Task: estimate the HSE06 result for Hf on the Al site paired with an O vacancy in alpha-aluminum(III) oxide (space group R-3c) (charge 0, spin 1/2, about C1 symmetry, nucleus: O with 4 Al at 1.85 to 2.02 Å, 3.27 Å from the atom with the most spin).
Answer: principal component of A(¹⁷O) with the smallest absolute value -24.7 MHz, intermediate-magnitude principal value of the ¹⁷O hyperfine tensor -24.8 MHz, ¹⁷O A-tensor eigenvalue of largest magnitude -39.6 MHz and A$_{iso}$^core(¹⁷O) 3.55 MHz

Task: estimate the HSE06 result for W on the Hf site paired with H in an interstitial position in baddeleyite-type hafnium(IV) oxide (charge +1, spin 1, about C1 symmetry, nucleus: O with 1 W at 2.01 Å and 2 Hf at 2.07 to 2.16 Å, 2.01 Å from the atom with the most spin).
Answer: principal component of A(¹⁷O) with the smallest absolute value 0.46 MHz, intermediate-magnitude principal value of the ¹⁷O hyperfine tensor 4.18 MHz, ¹⁷O A-tensor eigenvalue of largest magnitude -6.25 MHz and A$_{iso}$^core(¹⁷O) 2.06 MHz

Q: What does HSE06 give for Sc on the Mg site paired with an O vacancy in rock salt magnesium monoxide (charge 0, spin 1/2, about C2v symmetry, nucleus: O with 6 Mg at 2.07 to 2.11 Å, 4.61 Å from the atom with the most spin, mean of 2 alike)?
A: The principal component of A(¹⁷O) with the smallest absolute value is 3.94 MHz, the intermediate-magnitude principal value of the ¹⁷O hyperfine tensor is 4.03 MHz, the ¹⁷O A-tensor eigenvalue of largest magnitude is 4.81 MHz and the A$_{iso}$^core(¹⁷O) is -0.21 MHz.

Q: What does HSE06 give for Be on Ga's site next to Mg on Ga's site in β-Ga2O3 (space group C2/m) (charge -1, spin 1/2, on the Ga site with 4 O at a mean 1.84 Å and the Ga site with 6 O at a mean 2.00 Å, about C1 symmetry, nucleus: O with 3 Ga at 1.86 to 1.96 Å, 2.61 Å from the atom with the most spin)?
A: The principal component of A(¹⁷O) with the smallest absolute value is -4.43 MHz, the intermediate-magnitude principal value of the ¹⁷O hyperfine tensor is -4.48 MHz, the ¹⁷O A-tensor eigenvalue of largest magnitude is -50.2 MHz and the A$_{iso}$^core(¹⁷O) is 12.8 MHz.

Task: estimate the HSE06 result for Al on Ge's site in alpha-quartz GeO2 (space group P3121) (charge 0, spin 1/2, about C1 symmetry, nucleus: O with 1 Al at 1.70 Å and 1 Ge at 1.71 Å, 2.77 Å from the atom with the most spin) (remark: HSE06, which gave the structure, may spread the hole too far).
Answer: principal component of A(¹⁷O) with the smallest absolute value 4.95 MHz, intermediate-magnitude principal value of the ¹⁷O hyperfine tensor 5.15 MHz, ¹⁷O A-tensor eigenvalue of largest magnitude -14.9 MHz and A$_{iso}$^core(¹⁷O) 5.46 MHz

Q: What does HSE06 give for Nb on the Zr site in monoclinic zirconium(IV) oxide (charge 0, spin 1/2, about C1 symmetry, nucleus: O with 3 Zr at 2.16 to 2.28 Å and 1 Nb at 2.17 Å, 2.17 Å from the atom with the most spin)?
A: The principal component of A(¹⁷O) with the smallest absolute value is 4.85 MHz, the intermediate-magnitude principal value of the ¹⁷O hyperfine tensor is 5.71 MHz, the ¹⁷O A-tensor eigenvalue of largest magnitude is -5.90 MHz and the A$_{iso}$^core(¹⁷O) is 1.51 MHz.

Q: What does HSE06 give for Al on the Si site paired with Hf on the Si site in low quartz (silicon(IV) oxide) (charge 0, spin 1/2, about C1 symmetry, nucleus: O with 1 Si at 1.62 Å and 1 Al at 1.73 Å, 2.38 Å from the atom with the most spin) (remark: HSE06, which gave the structure, may spread the hole too far)?
A: The principal component of A(¹⁷O) with the smallest absolute value is 8.42 MHz, the intermediate-magnitude principal value of the ¹⁷O hyperfine tensor is 9.09 MHz, the ¹⁷O A-tensor eigenvalue of largest magnitude is -128 MHz and the A$_{iso}$^core(¹⁷O) is 38.1 MHz.

Task: estimate the HSE06 result for Sc on the Hf site paired with an O vacancy in HfZrO$_{4}$ (hafnium zirconate) (space group Pc) (polar orthorhombic phase, Hf and Zr in alternate (001) planes, charge 0, spin 1/2, on the O site with 2 Hf and 1 Zr at a mean 2.11 Å, about C1 symmetry, nucleus: O with 2 Hf at 2.09 to 2.34 Å and 2 Zr at 2.18 to 2.22 Å, 2.22 Å from the atom with the most spin).
Answer: principal component of A(¹⁷O) with the smallest absolute value -8.01 MHz, intermediate-magnitude principal value of the ¹⁷O hyperfine tensor -8.14 MHz, ¹⁷O A-tensor eigenvalue of largest magnitude -20.0 MHz and A$_{iso}$^core(¹⁷O) 2.49 MHz

Task: estimate the HSE06 result for N on the O site paired with Si on the Y site in cubic yttrium sesquioxide (space group Ia-3) (charge -1, spin 1/2, on the Y site with 6 O at a mean 2.28 Å, about C1 symmetry, nucleus: O with 1 Si at 1.69 Å and 3 Y at 2.50 to 2.78 Å, 2.62 Å from the atom with the most spin) (remark: this charge is never the stable one).
Answer: principal component of A(¹⁷O) with the smallest absolute value -31.2 MHz, intermediate-magnitude principal value of the ¹⁷O hyperfine tensor -31.8 MHz, ¹⁷O A-tensor eigenvalue of largest magnitude -37.6 MHz and A$_{iso}$^core(¹⁷O) 0.79 MHz